Relaxed structures from a DFT study of interstitial O near the interface of amorphous HfO2 on amorphous In2O3

They can include metastable forms and reference structures, such as a clean host or a free molecule. Learned potentials proposed many of the starting structures, and made any amorphous part.

A periodic cell (Hf80In104O317), relaxed in HSE06:
501
Lattice="11 11 0 -11 11 0 0 0 26.2338" pbc="T T T"
O -0.139 9.521 0.023
O -0.139 20.44 0.013
Hf 7.838 7.928 0.234
O -1.357 18.038 0.223
Hf -5.443 5.5 0.327
Hf -3.276 8.123 0.263
O -5.19 9.463 0.289
O -1.463 7.192 0.353
O 0.026 15.559 0.374
Hf -5.424 16.503 0.359
O -0.089 4.474 0.464
O 3.829 6.382 0.525
O 1.008 11.945 0.537
In 1.816 16.695 0.53
O 3.882 17.471 0.509
O -9.979 11.765 0.57
In 1.734 5.588 0.651
In 9.761 11.128 0.66
In -1.181 11.266 0.651
O -3.27 11.863 0.745
O 7.673 11.815 0.8
O 2.656 3.611 0.965
O 5.539 9.377 1.037
O 2.711 14.706 1.001
O -8.232 9.671 1.113
O 2.59 9.85 1.07
In 0.725 2.767 1.32
In -6.716 8.294 1.412
In -5.272 11.337 1.402
In 0.74 13.952 1.447
In 3.66 8.189 1.461
In 5.645 11.444 1.513
O 6.699 6.893 1.569
O -4.527 7.155 1.627
O -7.22 12.27 1.604
O 3.73 12.355 1.644
O 8.647 9.26 1.673
O -2.362 9.354 1.709
O -1.131 1.88 1.909
In -0.254 8.366 1.908
O -1.112 12.982 1.946
In -0.235 19.293 1.905
In 7.942 13.849 2.047
O 1.649 7.364 2.067
In -3.078 13.845 2.054
O -5.455 15.572 2.125
O 5.544 15.654 2.117
O 1.525 18.193 2.06
In -8.888 11.138 2.452
In 2.054 11.234 2.483
O -4.89 12.995 2.648
O 6.096 13.103 2.688
In -6.811 14.051 2.709
In 4.173 14.143 2.728
O -2.721 4.744 2.926
O 1.063 4.905 2.88
O 0.975 15.729 2.928
O 0.197 10.19 3.091
O -2.726 15.66 3.083
O 0.234 21.126 3.059
O 1.343 1.973 3.24
In 7.39 9.274 3.299
O -5.378 10.202 3.259
O 1.32 12.991 3.327
In -4.436 5.926 3.43
O -6.79 7.577 3.392
O 4.179 7.577 3.409
In -3.527 9.247 3.374
O 5.597 10.337 3.45
In -4.44 16.89 3.44
In -0.856 5.327 3.559
O -0.849 7.431 3.736
In -0.851 16.325 3.654
O -0.923 18.421 3.734
In 2.353 17.461 3.793
In -0.727 1.464 3.941
In 2.33 6.471 3.86
In -0.741 12.488 3.978
O -2.77 13.021 4.144
O 8.246 13.07 4.139
O 3.486 4.505 4.174
O 3.471 15.558 4.195
O -3.729 7.562 4.431
O 7.175 7.606 4.395
O -8.346 10.59 4.515
O 2.658 10.607 4.531
In 1.574 3.624 4.615
In -4.676 11.981 4.6
In 6.348 12.018 4.638
O -0.546 3.458 4.697
O -6.648 13.029 4.662
O 4.34 13.071 4.688
In 1.566 14.635 4.696
In -6.8 9.087 4.857
In 4.221 9.113 4.869
O 7.933 10.466 4.921
O -0.578 14.447 4.852
O -3.137 10.463 4.984
In 0.777 20.593 5.036
In 0.786 9.623 5.057
O 2.217 8.082 5.325
O 2.228 19.06 5.287
O -4.576 5.034 5.408
O -4.607 16.042 5.416
In -2.731 14.615 5.534
In -2.694 3.605 5.576
O -1.738 5.485 5.643
O 1.315 5.585 5.602
In -1.994 7.51 5.63
O 1.262 16.613 5.577
In -2.071 18.556 5.581
O -0.296 0.477 5.682
O -0.309 11.483 5.716
O -1.802 16.523 5.683
In -6.228 14.757 5.82
In 4.795 14.768 5.84
In -7.81 11.904 6.135
O -5.935 10.73 6.173
In 3.194 11.917 6.164
O -4.337 13.432 6.246
O 5.069 10.764 6.258
O 6.692 13.425 6.275
O 1.798 2.55 6.387
O 1.809 13.557 6.448
O -0.657 19.899 6.445
O -0.647 8.911 6.46
O -6.364 7.969 6.627
O 4.624 7.973 6.638
In -2.018 10.547 6.686
In 8.985 10.549 6.665
In -0.212 4.961 7.006
In 2.627 6.767 7.019
In -0.262 15.966 7.004
In 2.605 17.749 6.987
In -4.98 6.384 7.144
In 6.012 6.377 7.149
O 4.179 5.254 7.231
O -3.385 7.859 7.154
O 7.587 7.87 7.152
O 4.177 16.265 7.219
O -1.347 3.143 7.418
In 0.337 1.59 7.525
O -6.814 13.385 7.467
O 4.2 13.4 7.49
O -1.362 14.14 7.475
O -9.116 10.926 7.62
O 1.875 10.935 7.649
In 0.312 12.607 7.553
In -5.299 9.379 7.879
In 5.694 9.377 7.904
In -5.016 12.408 7.893
In 5.972 12.384 7.905
O -3.614 10.789 8.073
O 7.397 10.78 8.076
O 1.551 16.027 8.136
O 1.574 5.037 8.158
O -0.925 6.442 8.3
O -0.935 17.437 8.329
O -0.888 11.117 8.405
O 10.12 11.119 8.379
O 1.661 18.706 8.547
In 2.966 3.637 8.573
O -3.72 5.157 8.601
O 1.664 7.713 8.573
In 0.395 9.323 8.604
In 2.949 14.636 8.574
O -3.73 16.167 8.613
In 0.384 20.308 8.584
O -6.3 10.986 9.011
In -2.72 7.188 9.063
O -5.037 7.694 9.088
O 5.952 7.692 9.1
O 4.69 10.985 9.056
In -2.731 18.192 9.06
In -2.292 3.517 9.345
O 1.508 2.182 9.361
O 1.495 13.19 9.384
In -2.288 14.529 9.372
In -8.334 11.371 9.608
In 2.658 11.386 9.641
O -4.396 13.39 9.625
O 6.611 13.388 9.623
In 0.679 6.081 9.71
O -1.422 8.874 9.685
In 0.683 17.079 9.7
O -1.43 19.881 9.673
O -0.548 4.369 9.998
In -2.386 10.809 10.003
In 8.614 10.815 9.991
O -0.556 15.391 10.056
O 4.053 4.225 10.181
O 4.054 15.246 10.164
In -4.96 15.488 10.182
In 6.044 15.483 10.175
O -9.613 9.979 10.423
O 1.379 9.991 10.453
O -1.682 1.82 10.612
O -1.687 12.817 10.636
O -4.319 10.015 10.821
O 6.676 10.023 10.836
In -5.409 11.815 10.877
In 5.579 11.828 10.898
In 0.361 2.899 11.096
In -5.31 8.013 11.149
In 0.357 13.898 11.114
O -3.06 7.313 11.155
In 5.681 8.015 11.157
O -3.064 18.32 11.156
O -3.169 4.262 11.309
O -7.412 7.446 11.255
O 3.579 7.442 11.262
O -7.381 12.143 11.335
O -3.179 15.259 11.322
O 0.468 7.167 11.441
O 3.609 12.179 11.36
O 0.473 18.169 11.429
O 1.672 4.751 11.541
O 1.685 15.746 11.554
O -5.251 5.915 11.707
O 5.74 5.915 11.714
In -1.301 8.274 11.801
In -1.298 19.281 11.786
In 2.002 8.602 11.864
In 2.008 19.606 11.85
In 3.66 5.431 11.958
O 9.05 10.291 12.046
In 3.671 16.434 11.953
O -1.959 10.281 12.063
In -2.72 13.585 12.442
In 8.291 13.589 12.429
O -4.248 12.17 12.502
O 6.763 12.18 12.504
O 0.976 1.607 12.73
In -3.324 5.884 12.712
O 0.959 12.598 12.733
In -3.328 16.892 12.712
O -0.757 3.686 12.869
In 0.231 5.515 12.944
O -0.76 14.689 12.893
In 0.224 16.518 12.924
In -7.943 13.224 13.039
In 3.04 13.262 13.073
O -6.565 14.712 13.11
O 4.459 14.718 13.107
O -5.167 8.689 13.171
O 5.825 8.693 13.172
In -3.793 10.249 13.229
In 7.209 10.249 13.21
O 0.2 9.059 13.289
In -0.495 11.005 13.311
In 10.488 10.99 13.339
O 0.208 20.056 13.271
O -1.492 6.792 13.378
O -1.491 17.8 13.37
O -7.884 9.099 13.534
O 3.108 9.099 13.545
O -1.72 12.565 14.013
O 9.288 12.572 14.007
O 3.984 17.099 14.148
O 1.596 3.954 14.236
O 3.981 6.098 14.156
O -3.808 14.453 14.175
O 7.209 14.46 14.171
O 1.627 14.906 14.228
Hf 0.135 2.665 14.596
O -4.253 5.998 14.556
O -7.342 12.017 14.605
O 3.652 12.021 14.61
Hf 0.127 13.659 14.606
O -4.26 16.993 14.553
O 0.788 6.453 14.727
Hf -6.486 8.104 14.699
Hf 4.512 8.111 14.705
O -2.265 9.279 14.682
O 8.751 9.301 14.651
O 0.784 17.424 14.72
In -8.747 10.439 14.823
In 2.254 10.439 14.841
Hf -5.594 15.321 14.792
Hf 5.422 15.32 14.792
O 0.524 0.559 15.122
Hf -0.55 8.039 15.116
O 6.911 11.35 15.141
O 0.515 11.551 15.124
Hf -0.555 19.026 15.103
O -4.094 11.349 15.152
Hf 2.436 5.516 15.516
Hf 2.443 16.505 15.504
Hf -3.055 13.204 15.617
Hf 7.954 13.203 15.611
O -1.309 3.63 15.653
O 1.204 8.841 15.727
O -1.316 14.628 15.662
O 1.199 19.84 15.699
O -4.841 8.397 15.827
O 6.175 8.405 15.809
O 3.603 3.875 15.93
O 3.619 14.87 15.925
O -7.137 9.76 16.067
O 3.876 9.762 16.068
Hf -6.065 11.622 16.198
Hf 4.943 11.625 16.19
O -1.756 6.528 16.262
O 3.337 7.204 16.319
O -5.095 13.597 16.265
O 5.917 13.6 16.259
O -1.772 17.52 16.251
O 3.331 18.196 16.307
Hf -3.838 6.831 16.426
Hf -3.846 17.828 16.423
Hf -2.905 10.073 16.482
Hf 8.094 10.065 16.467
O 0.905 2.458 16.599
O -1.848 11.827 16.589
O 9.161 11.818 16.582
O 0.905 13.448 16.602
O -5.272 5.352 16.686
O -5.287 16.352 16.681
O -0.949 9.362 16.899
O -0.966 20.315 16.871
Hf -1.595 4.738 17.287
Hf -1.608 15.739 17.289
Hf 0.105 0.787 17.401
O 1.748 5.069 17.369
Hf 2.269 8.524 17.395
Hf 0.102 11.767 17.395
O 1.762 16.056 17.356
Hf 2.266 19.533 17.366
O -2.951 3.232 17.466
O -4.743 10.705 17.475
O 6.267 10.711 17.462
O -2.962 14.233 17.472
Hf 2.579 3.139 17.644
O -7.329 12.165 17.629
O 3.674 12.169 17.622
Hf 2.59 14.125 17.634
O -3.163 8.367 17.747
O 7.817 8.365 17.742
O -9.484 10.421 17.869
O 1.533 10.42 17.874
Hf -4.762 14.985 17.987
Hf 6.254 14.986 17.991
O 0.661 7.492 18.149
O 0.673 18.48 18.115
O -3.342 5.611 18.239
O -3.36 16.613 18.233
O -6.598 14.443 18.557
O 4.416 14.438 18.553
O -0.383 4.442 18.788
Hf -1.093 8.605 18.808
O -2.51 10.362 18.819
O 8.504 10.357 18.804
O -0.377 15.448 18.776
Hf -1.085 19.6 18.793
O 1.51 1.678 18.946
O 1.512 12.674 18.942
O -0.903 1.546 19.05
O -0.899 12.531 19.043
Hf -4.417 9.657 19.117
Hf 6.584 9.662 19.105
O -7.823 9.036 19.179
O 3.187 9.056 19.197
Hf 1.231 16.815 19.346
Hf 1.209 5.821 19.373
O -5.138 7.819 19.378
O 5.838 7.843 19.397
Hf -8.067 11.146 19.369
Hf 2.936 11.155 19.367
O 2.14 3.895 19.633
O 3.127 6.312 19.575
O 2.147 14.886 19.624
O 3.166 17.263 19.567
O -1.941 7.172 19.911
O -6.024 10.682 19.923
O 4.99 10.73 19.895
O -1.954 18.183 19.888
Hf 0.252 2.915 20.141
Hf 0.25 13.917 20.12
O -4.856 15.434 20.075
O 6.152 15.447 20.08
Hf -3.842 6.372 20.228
Hf -3.861 17.378 20.217
O -0.484 20.871 20.23
O -0.502 9.861 20.257
Hf -2.037 11.563 20.436
Hf 8.966 11.557 20.431
Hf -6.952 7.667 20.491
Hf 4.019 7.686 20.533
Hf -6.891 14.632 20.53
Hf 4.11 14.659 20.518
O -3.775 12.76 20.613
O 7.236 12.778 20.615
O 0.513 18.38 20.62
O 0.506 7.394 20.674
O -7.313 12.67 20.773
O 3.668 12.695 20.789
O 7.22 10.221 21.034
O -3.792 10.202 21.06
O 0.288 4.878 21.188
O -9.063 10.729 21.208
O 1.922 10.727 21.207
O 0.304 15.879 21.177
O -2.555 16.089 21.246
O -2.557 5.099 21.307
O -1.388 13.436 21.343
O -1.389 2.43 21.371
O -5.506 6.645 21.514
O 5.458 6.621 21.485
Hf -5.356 11.739 21.541
Hf 5.661 11.75 21.527
Hf 0.863 20.056 21.701
Hf 0.844 9.069 21.752
Hf -3.56 14.471 21.826
Hf -1.086 17.484 21.808
Hf -1.086 6.504 21.855
Hf 7.466 14.457 21.863
O 1.115 2.437 21.992
O 3.204 4.673 21.977
O -3.175 7.543 22.026
O 1.106 13.451 21.979
O 3.223 15.703 21.979
O -3.189 18.518 22.001
O 2.807 19.055 22.021
O 2.775 8.059 22.084
O -5.615 13.81 22.142
O 5.39 13.829 22.143
O -1.656 11.079 22.382
O 9.334 11.063 22.38
O -0.969 19.468 22.592
O -0.983 8.479 22.666
O -6.731 10.919 22.746
O 4.249 10.908 22.681
Hf -8.518 12.034 22.824
Hf 2.499 12.074 22.77
Hf -2.944 9.526 22.896
Hf 8.052 9.491 22.87
Hf 1.334 4.405 23.009
Hf 1.345 15.421 23.009
O -4.568 15.782 23.135
O -4.528 4.762 23.206
O 0.676 6.422 23.196
O 0.72 17.449 23.172
Hf -0.772 1.715 23.306
Hf -0.765 12.761 23.278
Hf -4.511 6.787 23.395
Hf 6.425 6.81 23.365
O 6.104 8.847 23.451
O -4.203 11.289 23.522
O 6.765 11.311 23.506
O -2.778 13.755 23.508
O -4.841 8.815 23.63
O 8.218 13.729 23.554
Hf -6.566 15.381 23.629
Hf 4.452 15.375 23.621
O -10.173 11.57 23.839
O 0.84 11.56 23.803
O -7.973 13.781 23.814
O 2.994 13.824 23.807
O 1.16 20.019 23.791
O 1.121 8.978 23.876
O -1.674 17.189 23.863
O -0.21 3.576 24.022
O -1.736 6.207 23.952
O 4.527 6.435 23.975
O -0.208 14.607 23.996
O 4.58 17.405 23.986
Hf 2.648 18.294 23.982
Hf 2.582 7.275 24.059
O 2.508 5.178 24.484
Hf -5.967 10.283 24.545
Hf 4.979 10.278 24.477
O 2.52 16.211 24.497
Hf -0.485 18.806 24.629
Hf -0.542 7.817 24.732
O 8.592 8.84 24.737
O -2.436 8.942 24.809
O 3.155 11.476 24.815
O -7.473 8.907 24.896
O -7.856 11.41 24.891
O 3.456 8.931 24.989
O 9.332 12.014 25.041
O -1.634 12.081 25.01
Hf -3.55 12.748 25.103
Hf 7.419 12.667 25.128
In -1.605 4.606 25.287
In -1.562 15.693 25.31
O -4.084 17.447 25.34
O -4.094 6.54 25.429
Hf -9.229 10.06 25.548
Hf 1.692 10.234 25.474
O -5.986 14.87 25.512
O 4.991 14.851 25.519
O 1.217 7.211 25.648
O 5.467 12.005 25.648
O -5.496 12.106 25.592
O 1.328 18.375 25.581
In -7.408 13.228 25.87
In 3.529 13.258 25.89
O 6.14 9.205 25.979
O -3.142 3.493 26.189
O -3.093 14.544 26.195

A periodic cell (Hf80In104O317, charge -1, net moment 1 μB), relaxed in HSE06:
501
Lattice="11 11 0 -11 11 0 0 0 26.2338" pbc="T T T"
O -0.119 9.514 0.023
O -0.146 20.492 0.003
O -3.329 3.775 0.115
Hf -3.295 8.121 0.248
Hf -5.192 5.336 0.346
O -1.467 7.219 0.317
Hf 7.749 8.091 0.261
O -5.235 9.42 0.344
O 5.791 9.433 0.316
O -1.441 18.143 0.335
O -0.114 4.542 0.448
O 0.034 15.562 0.415
Hf -5.425 16.512 0.351
In 1.747 5.637 0.546
O 3.864 6.436 0.536
In 1.919 16.617 0.478
O 4.044 17.323 0.472
O -9.989 11.836 0.597
O 1.039 11.865 0.572
In -1.191 11.226 0.651
In 9.779 11.22 0.683
O -3.292 11.858 0.769
O 7.698 11.955 0.785
O 2.662 3.659 0.977
O 2.715 14.63 1.006
O -8.262 9.716 1.093
O 2.692 9.703 1.108
In -6.904 8.191 1.279
In 4.193 8.318 1.32
In 0.707 2.878 1.405
In -5.308 11.316 1.426
In 5.722 11.348 1.411
In 0.751 13.902 1.43
O -4.325 7.003 1.61
O 6.568 7.066 1.621
O -7.24 12.292 1.621
O 3.766 12.261 1.63
O -2.352 9.39 1.684
O 8.639 9.386 1.661
In -0.277 8.33 1.884
O -1.104 12.956 1.925
In -0.156 19.253 1.851
O -1.131 1.963 1.979
O 1.701 18.2 1.994
O 1.465 7.179 2.053
In -3.074 13.827 2.052
In 7.887 13.86 2.083
O -5.416 15.597 2.119
O 5.564 15.572 2.179
In -8.909 11.158 2.454
In 2.093 11.167 2.46
O -4.902 13.001 2.648
O 6.082 12.997 2.704
In -6.789 14.077 2.693
In 4.176 14.055 2.719
O 0.944 4.702 2.889
O 1.013 15.746 2.93
O -2.716 15.669 3.047
O 0.292 21.04 3.031
O 0.205 10.155 3.086
O -2.809 4.68 3.214
O 1.313 1.937 3.309
O -6.666 7.49 3.332
O 4.201 7.609 3.314
In 7.5 9.254 3.345
O -5.359 10.23 3.314
O 5.644 10.208 3.268
O 1.338 12.954 3.307
In -3.491 9.275 3.352
In -4.412 16.907 3.431
In -4.705 6.064 3.463
In -0.872 5.364 3.576
In -0.837 16.301 3.627
In 2.382 6.463 3.738
O -0.985 7.451 3.718
O -0.868 18.398 3.695
In 2.376 17.396 3.765
In -0.741 1.544 4.023
In -0.726 12.436 3.952
O 3.49 4.543 4.123
O -2.76 13.001 4.117
O 8.23 13.027 4.148
O 3.472 15.526 4.189
O 7.258 7.577 4.416
O -3.862 7.654 4.464
O -8.297 10.556 4.516
O 2.658 10.583 4.521
In 1.608 3.606 4.612
In -4.67 11.983 4.594
In 6.32 11.97 4.612
O 4.308 13.049 4.675
O -6.664 13.057 4.657
In 1.559 14.601 4.681
In -6.738 9.053 4.806
In 4.23 9.096 4.807
O -0.578 14.409 4.79
O -0.567 3.498 4.904
In 0.783 9.59 5.047
O -3.099 10.465 4.984
O 7.911 10.465 4.954
In 0.822 20.559 5.004
O 2.24 8.056 5.238
O 2.284 19.004 5.216
In -2.904 3.784 5.292
O -4.698 5.126 5.409
O -4.593 16.043 5.4
O 1.315 5.598 5.513
In -2.7 14.588 5.521
In -2.095 7.55 5.592
O 1.25 16.579 5.587
In -2 18.514 5.597
O -0.268 0.448 5.683
O -1.795 5.541 5.695
O -0.3 11.458 5.716
O -1.763 16.488 5.681
In -6.212 14.762 5.809
In 4.749 14.753 5.838
O 5.106 10.739 6.126
In -7.798 11.897 6.134
In 3.208 11.887 6.139
O -5.898 10.765 6.192
O -4.323 13.429 6.223
O 6.649 13.508 6.212
O 1.815 2.546 6.389
O 1.817 13.539 6.444
O -0.603 19.871 6.419
O -0.672 8.878 6.459
O -6.367 7.985 6.624
O 4.653 7.973 6.588
In -2.015 10.547 6.701
In 9.029 10.523 6.66
In -0.202 4.806 6.826
In 2.631 6.735 6.901
In -0.251 15.939 7.046
In 2.576 17.72 6.965
In 6.031 6.381 7.131
O 7.631 7.898 7.145
O 4.168 5.267 7.178
In -5.038 6.382 7.196
O -3.416 7.87 7.18
O 4.141 16.246 7.237
O -1.366 14.098 7.429
In 0.323 12.599 7.549
O -6.8 13.406 7.463
O 4.204 13.36 7.476
In 0.363 1.565 7.56
O -9.077 10.921 7.628
O 1.872 10.896 7.6
O -1.139 3.121 7.689
In 5.77 9.365 7.847
In -5.317 9.401 7.875
In -5.011 12.399 7.863
In 6.037 12.432 7.876
O 7.432 10.819 8.03
O 1.529 4.999 8.093
O -3.601 10.777 8.105
O 1.564 16.007 8.148
O 1.519 7.683 8.362
O -0.886 11.114 8.42
O 10.166 11.054 8.385
O -0.902 17.432 8.351
O -1.187 5.986 8.472
O -3.69 16.171 8.549
O 1.687 18.678 8.548
In 2.958 3.637 8.574
O -3.825 5.181 8.634
In 0.414 9.393 8.558
In 2.956 14.605 8.564
In 0.409 20.266 8.607
O 4.721 10.927 8.927
O -6.292 11.013 9.014
In -2.821 7.215 9.082
O -5.067 7.747 9.122
O 5.965 7.653 9.063
In -2.708 18.185 9.057
O 1.525 2.163 9.368
In -1.978 3.981 9.4
O 1.547 13.123 9.376
In -2.275 14.456 9.351
In 0.623 6.165 9.525
In 2.718 11.321 9.569
In -8.313 11.356 9.626
O -4.397 13.425 9.573
O -1.396 8.824 9.673
O 6.498 13.293 9.688
In 0.71 17.035 9.742
O -1.413 19.864 9.685
O -0.487 15.265 9.931
In 8.672 10.828 9.984
O 4.095 4.348 10.091
In -2.406 10.782 10.063
In -4.91 15.535 10.131
O 4.033 15.173 10.19
In 6.045 15.333 10.188
O 1.465 9.892 10.37
O -9.583 9.954 10.428
O -0.283 4.52 10.508
O -1.598 1.848 10.612
O -1.717 12.749 10.618
O 6.74 9.94 10.72
In 5.64 11.694 10.821
O -4.387 10.083 10.869
In -5.454 11.942 10.855
In 0.395 2.648 11.145
In 5.738 7.987 11.141
In 0.446 13.902 11.133
O -3.085 4.247 11.249
O -3.076 7.322 11.174
In -5.344 7.97 11.184
O -3.043 18.269 11.154
O 3.62 7.395 11.265
O 3.682 11.943 11.322
O -7.419 12.243 11.331
O -3.131 15.254 11.26
O 3.578 18.417 11.29
O 0.597 7.055 11.368
O 0.459 18.171 11.438
O 1.659 15.804 11.525
O -5.242 5.835 11.691
O 5.802 5.902 11.722
In -1.243 8.215 11.747
In -1.311 19.262 11.798
O 1.989 4.208 11.897
In 2.04 8.566 11.86
In 3.66 16.399 11.946
In 1.992 19.589 11.886
In 3.752 5.393 11.972
O 9.03 10.27 12.059
O -2.062 10.166 12.176
In 8.315 13.532 12.393
In -2.661 13.588 12.407
O 6.769 12.126 12.469
O -4.289 12.288 12.481
In 0.281 5.304 12.664
In -3.315 5.831 12.685
In -3.287 16.829 12.739
O 0.945 1.433 12.817
O 1.168 12.783 12.772
O -0.765 14.679 12.831
O -0.735 3.539 12.958
In 3.213 13.078 12.971
In -8.023 13.424 13.043
In 0.235 16.519 13.001
In -3.994 10.335 13.122
O -6.414 14.7 13.13
O 4.409 14.696 13.103
O -5.188 8.662 13.189
O 5.824 8.714 13.157
O 0.204 8.949 13.202
O -1.418 6.666 13.263
In 7.22 10.248 13.273
O 0.185 20.034 13.294
In 10.431 10.941 13.424
O -1.489 17.785 13.396
O -7.898 9.117 13.547
O 3.093 9.024 13.578
In -0.873 10.656 13.813
O 9.203 12.502 14.042
O -1.69 12.564 13.993
O 7.178 14.46 14.094
O -3.712 14.552 14.138
O 4.044 6.062 14.177
O 4.019 17.1 14.175
O 1.449 15.134 14.31
O 1.662 3.733 14.437
O 0.937 6.282 14.44
O -4.164 5.995 14.539
Hf 0.181 13.624 14.547
O 3.673 11.922 14.599
O -7.327 12.081 14.564
O -4.234 17.051 14.58
Hf 0.103 2.587 14.678
Hf 4.54 8.079 14.715
O 8.771 9.344 14.711
O 0.83 17.586 14.723
Hf -6.511 8.124 14.751
In 2.216 10.366 14.847
In -8.739 10.531 14.779
Hf -5.536 15.345 14.797
Hf 5.404 15.346 14.767
Hf -0.447 7.685 14.933
O -2.005 9.19 14.928
O -4.024 11.303 15.107
O 0.52 11.491 15.101
Hf -0.524 19.07 15.134
O 0.475 0.533 15.224
O 6.876 11.341 15.168
Hf 2.484 5.445 15.503
Hf 2.426 16.542 15.519
Hf 7.906 13.219 15.59
Hf -3.028 13.254 15.575
O -1.289 14.636 15.629
O -1.362 3.597 15.658
O 1.075 8.724 15.732
O 1.19 19.953 15.726
O 6.183 8.439 15.832
O -4.855 8.366 15.856
O 3.578 14.886 15.892
O 3.674 3.881 15.989
O -7.143 9.807 16.048
O 3.84 9.72 16.085
O -1.642 6.462 16.195
Hf 4.927 11.611 16.198
Hf -6.076 11.665 16.17
O -5.059 13.607 16.212
O 5.869 13.621 16.188
O 3.315 7.19 16.294
O -1.743 17.567 16.27
O 3.316 18.247 16.326
Hf -3.765 6.851 16.385
Hf 8.076 10.102 16.53
O 0.932 13.404 16.533
Hf -3.82 17.87 16.453
O -5.273 5.41 16.625
Hf -2.822 10.143 16.607
O -1.839 11.933 16.564
O 9.093 11.869 16.644
O 0.817 2.433 16.727
O -5.268 16.4 16.709
O -0.939 20.472 16.979
Hf -1.587 15.75 17.245
Hf -1.604 4.689 17.301
O 1.718 5.062 17.342
O -0.817 9.814 17.297
Hf 2.288 8.535 17.383
O -4.756 10.708 17.437
O -2.969 14.281 17.437
O 1.732 16.087 17.36
Hf 2.25 19.592 17.367
Hf 0.03 0.738 17.477
O -3.013 3.237 17.46
O 6.252 10.717 17.499
Hf 0.09 11.72 17.455
O -7.359 12.179 17.6
O 3.67 12.205 17.603
Hf 2.548 14.114 17.591
Hf 2.556 3.119 17.661
O -2.994 8.374 17.709
O 7.851 8.405 17.782
O 1.672 10.454 17.796
Hf 6.201 15.038 17.939
O -9.487 10.434 17.963
Hf -4.76 15.015 17.993
O 0.663 7.502 18.147
O 0.676 18.515 18.129
O -3.297 5.65 18.161
O -3.341 16.642 18.245
O 4.364 14.456 18.497
O -6.59 14.417 18.57
O -0.394 4.443 18.811
O -0.41 15.472 18.779
Hf -1.002 8.613 18.896
O 8.468 10.404 18.923
O -2.656 10.453 18.891
O 1.47 12.66 18.943
Hf -1.091 19.647 18.852
O 1.51 1.68 19.026
O -0.93 1.564 19.139
Hf -4.502 9.726 19.142
O -0.936 12.545 19.075
O -7.784 9.015 19.184
O 3.204 9.053 19.202
Hf 6.558 9.755 19.204
Hf 1.18 16.823 19.34
Hf 1.196 5.828 19.357
O -5.138 7.863 19.386
Hf -8.091 11.167 19.402
Hf 2.94 11.189 19.355
O 5.86 7.913 19.451
O 2.133 3.912 19.635
O 3.122 6.307 19.557
O 2.049 14.896 19.582
O 3.196 17.13 19.655
O -1.938 7.155 19.945
O -6.046 10.783 19.917
O 4.963 10.859 19.858
O 6.003 15.703 19.858
O -1.935 18.192 19.921
Hf 0.217 13.925 20.134
O -4.856 15.463 20.067
Hf 0.238 2.93 20.179
Hf -3.846 6.396 20.185
Hf -3.848 17.402 20.216
O -0.506 9.922 20.311
O -0.486 20.887 20.291
Hf 4.018 14.995 20.407
Hf -6.972 7.644 20.503
Hf 4.022 7.673 20.526
Hf -2.086 11.602 20.466
Hf 8.866 11.673 20.533
Hf -6.883 14.654 20.534
O 0.48 7.449 20.629
O -3.804 12.799 20.638
O 7.216 12.964 20.55
O 0.516 18.397 20.641
O -7.333 12.704 20.842
O 3.605 12.833 20.775
O -3.875 10.232 21.116
O 0.268 4.909 21.191
O 7.153 10.383 21.162
O -9.047 10.73 21.23
O 1.98 10.728 21.227
O 0.251 15.893 21.186
O -2.575 16.128 21.288
O -2.659 5.113 21.357
Hf 5.493 12.115 21.407
O -1.431 13.477 21.372
O -1.418 2.495 21.484
O -5.523 6.623 21.491
O 5.472 6.616 21.494
Hf -5.363 11.774 21.585
Hf 0.847 20.08 21.723
Hf 0.862 9.087 21.767
Hf -1.099 17.511 21.838
Hf -1.112 6.52 21.858
O 5.274 14.239 21.889
Hf -3.543 14.491 21.863
O 1.125 2.455 22.003
O 3.238 4.715 21.98
O -3.206 7.586 22.046
O 1.062 13.456 21.996
O 3.077 15.803 22.011
O -3.195 18.56 22.006
O 2.791 19.078 22.016
O 2.795 8.082 22.062
Hf 7.481 14.455 22.095
O -5.606 13.858 22.163
O -1.701 11.104 22.408
O 9.319 11.141 22.46
O -0.981 19.492 22.643
O -0.981 8.498 22.661
O 4.408 11.086 22.748
O -6.733 10.908 22.764
Hf -8.487 12.065 22.822
Hf 2.5 12.088 22.786
Hf -2.962 9.535 22.917
Hf 8.08 9.519 22.895
Hf 1.374 4.467 22.997
Hf 1.297 15.431 23.019
O 0.736 6.477 23.144
O 6.579 12.69 23.179
O -4.532 15.796 23.208
O 0.675 17.462 23.187
Hf -0.769 12.755 23.301
Hf -0.687 1.798 23.383
O -4.539 4.779 23.362
Hf -4.581 6.818 23.37
Hf 6.445 6.83 23.377
O 6.089 8.841 23.534
O -2.796 13.755 23.542
O -4.232 11.317 23.566
Hf -6.534 15.394 23.633
Hf 4.402 15.418 23.588
O -4.856 8.839 23.672
O -2.486 3.148 23.818
O 0.837 11.581 23.81
O -7.932 13.8 23.813
O 3.001 13.831 23.79
O 1.142 20.014 23.82
O -1.66 6.227 23.935
O 1.153 9.022 23.855
O -10.136 11.566 23.857
O -1.711 17.206 23.928
O 4.49 17.463 23.861
O 4.545 6.44 23.968
Hf 2.612 7.305 24.03
O -0.241 14.601 24.035
Hf 2.594 18.305 23.979
O 0.009 3.59 24.111
O 7.152 10.944 24.202
O 2.526 5.215 24.51
O 2.473 16.214 24.53
Hf -5.986 10.29 24.582
Hf 5.039 10.302 24.558
Hf -0.537 7.856 24.717
Hf -0.518 18.814 24.69
O 8.573 8.835 24.779
O -2.418 8.994 24.813
O 3.151 11.444 24.835
O -7.513 8.905 24.94
O -7.846 11.439 24.895
O 3.512 8.929 24.955
O -1.641 12.095 25.043
O 9.421 12.258 25.137
Hf -3.564 12.742 25.129
Hf 7.429 12.838 25.119
In -1.599 4.594 25.243
In -1.559 15.675 25.344
O -4.119 6.609 25.371
O -4.133 17.569 25.399
Hf -9.265 10.132 25.524
Hf 1.751 10.163 25.53
O -5.996 14.883 25.531
O 4.953 14.875 25.482
O 1.247 7.295 25.605
O -5.515 12.103 25.634
O 5.454 12.136 25.65
O 1.279 18.329 25.615
In 3.58 13.237 25.875
In -7.437 13.254 25.886
O -3.118 14.561 26.213
